## gallium nitride, Mn substitutional on Ga adjacent to a S substitutional on N (MnGa–SN), charge +1, spin 2, about Cs symmetry, nucleus: Mn with 3 N at 1.90 to 1.97 Å and 1 S at 2.34 Å, part of the defect and with the most spin
DD-PBE0 on HSE06 geometries results
remark: not checked against measurements
CQ(⁵⁵Mn): -32.4 MHz

## rutile GeO2 in P42/mnm, Mn on Ge's site, charge -1, spin 2, about D2h symmetry, nucleus: Mn with 6 O at 1.92 to 2.04 Å, part of the defect and with the most spin
DD-PBE0 on HSE06 geometries results
remark: not checked against measurements
CQ(⁵⁵Mn): -83.4 MHz